Calculated properties

H interstitial near the amorphous Y2O3/amorphous SiO2 interface, 3.8 Å into the amorphous Y2O3 from interface 1, bonded to 1 O at charge +2, bonded to 3 Y at charge -1 by TASK (remark: one site in one model; a metastable level in HSE06; includes a wider rearrangement of the stack; the H stays a proton, with its electrons on the stack's own atoms; not converged with the cell's size; the same calculation in HSE06 missed its lab check) => thermodynamic transition level ε(+1/0) relative to the valence band maximum of amorphous Y2O3 3.84 eV